Computed values

* rhombohedral Fe₃C in R3̄c, spins 120° order: AM05 D(E) averaged from about 0.2 eV below to about 0.2 eV above EF 1.178 states/eV per atom, highest spin magnetic moment among all atomic sites 1.307 Bohr magnetons, energy referenced to the calculation started from parallel spins 85.64 meV per Fe atom
* monoclinic FeWS₂Se₂ in C2/m: rVV10 D(E) averaged from about 0.2 eV below to about 0.2 eV above EF 0.769 states/eV per atom, near-EF spin polarization -21.73 %, highest spin magnetic moment among all atomic sites 1.831 Bohr magnetons
* orthorhombic CaLaIrZn in Amm2, -2.25% uniaxial strain along [001], other dimensions held: DFT-r2SCAN D(E) averaged from about 0.2 eV below to about 0.2 eV above EF 0.616 states/eV per atom, average band velocity magnitude at EF 3.799 10⁵ m/s, strain energy 3.244 meV per atom, uniaxial stress σ (positive in tension) -1.998 GPa
* hexagonal Hf₆SnBi₂ in P6̄2m: DFT-PBEsol D(E) averaged from about 0.2 eV below to about 0.2 eV above EF 0.430 states/eV per atom, shear modulus (VRH average) 36.78 GPa, aggregate Young's modulus Y (VRH) 99.92 GPa, C11 169.5 GPa, C12 113.4 GPa, C13 86.04 GPa
* monoclinic TaPdTe₄ in Cm, -0.5% biaxial strain in the (100) plane: r²SCAN+rVV10 D(E) averaged from about 0.2 eV below to about 0.2 eV above EF 0.542 states/eV per atom, strain energy 0.423 meV per atom, direction-averaged in-plane stress σip (positive for tension) -0.497 GPa
* tetragonal Y₄Rh₂Co₂BC in I4/mmm: DFT-PBEsol D(E) averaged from about 0.2 eV below to about 0.2 eV above EF 0.777 states/eV per atom, near-EF spin polarization -9.92 %, highest spin magnetic moment among all atomic sites 0.299 Bohr magnetons
* trigonal TaTi₂S₄Se₂ in P3m1: r²SCAN-L D(E) averaged from about 0.2 eV below to about 0.2 eV above EF 0.563 states/eV per atom
* Sc5PSe4 in I4/m, -1.6% uniaxial strain along [100]: r²SCAN-L D(E) averaged from about 0.2 eV below to about 0.2 eV above EF 0.509 states/eV per atom
* IrPtGe2Si2 in R-3m: r²SCAN-L D(E) averaged from about 0.2 eV below to about 0.2 eV above EF 0.212 states/eV per atom
* 1T-VSe₂ in P3̄m1, at 1 GPa: AM05+SOC D(E) averaged from about 0.2 eV below to about 0.2 eV above EF 0.614 states/eV per atom, highest spin magnetic moment among all atomic sites 0.666 Bohr magnetons, largest single-atom μ_orb (magnitude) 0.007 Bohr magnetons
* V2GaC in P63/mmc, +2.4% biaxial strain in the (10-10) plane: DFT-PBEsol D(E) averaged from about 0.2 eV below to about 0.2 eV above EF 0.595 states/eV per atom, strain energy 16.28 meV per atom, direction-averaged in-plane stress σip (positive for tension) 9.000 GPa
* orthorhombic W₂B₃ in Imm2: r²SCAN-L D(E) averaged from about 0.2 eV below to about 0.2 eV above EF 0.262 states/eV per atom
* rhombohedral Nb₂Zr₂CN₃ in R3̄m: vdW-DF-cx D(E) averaged from about 0.2 eV below to about 0.2 eV above EF 0.357 states/eV per atom
* tetragonal Zr₂RuPt₃Si₄ in P4̄m2, at 10 GPa: DFT-HSE06 D(E) averaged from about 0.2 eV below to about 0.2 eV above EF 0.249 states/eV per atom
* tetragonal FeCo₅Ga₂ in I4/mmm, +2% uniaxial strain along [100]: DFT-r2SCAN D(E) averaged from about 0.2 eV below to about 0.2 eV above EF 0.543 states/eV per atom, near-EF spin polarization -42.29 %, highest spin magnetic moment among all atomic sites 3.012 Bohr magnetons
* Ta5Cr2 in R-3m, +1.5% biaxial strain in the (0001) plane: DFT-PBEsol D(E) averaged from about 0.2 eV below to about 0.2 eV above EF 1.070 states/eV per atom, strain energy 6.975 meV per atom, direction-averaged in-plane stress σip (positive for tension) 4.756 GPa